Simulation summary

CrF3 [R-3c] by r2SCAN+U+rVV10 -> maximum on-site magnetic moment 2.39 μB, magnetisation μ0M 0.00 T, E(lowest non-FM order) − E(FM) -4.4 meV per magnetic atom; vs measured: ordered moment = 3 μB (for Cr, 4.2 K)